DFT results

When AgAlCaMgS4 (space group I-4) is calculated with HSE (remark: doubtful: it includes the strain energy of another functional's geometry), the mixing energy relative to Mg2AgAlS4 and Ca2AgAlS4 in the I-42m structure is -3.680 meV per atom.